Computed values

At the r2SCAN level, an Ag_Si center in diamond cubic elemental silicon (Fd-3m) (lowest-energy configuration for each charge state) (remark: the spin is unsure) shows a transition level above valence band (+1/0) of 0.14 eV, a pressure coefficient of the transition level's height above the valence band (+1/0) of -1 meV/GPa and a pressure coefficient of the transition level's depth below the conduction band (+1/0) of -17 meV/GPa. As measured, Si (Fd-3m) has a defect level above the valence band of 0.34 eV (for Ag, donor).
According to HSE06, a Co_i center in macedonite (lead titanium oxide) (remark: a lower state may be missing; less sure for a partly filled d or f shell; the host's gap is unsure; this method missed its lab check) has a transition level above valence band (+3/+2) of 0.78 eV, a transition level below conduction band (+3/+2) of 2.36 eV, a transition level above valence band (+2/+1) of 2.07 eV and a transition level below conduction band (+2/+1) of 1.07 eV.